Simulation summary

Q: What does r²SCAN+rVV10 give for amorphous B0.73H0.27 (density 2.136 g/cm³) (remark: a learned potential made the glass; the glass is under strong stress; the alloy has partly unmixed)?
A: The minimum thermal conductivity at room temperature (Cahill-Pohl model) is 2.0 W m⁻¹ K⁻¹, the κ_min (Cahill-Pohl, high-T limit) is 4.1 W m⁻¹ K⁻¹, the longitudinal speed of sound is 11.7 km/s and the vT is 6.83 km/s.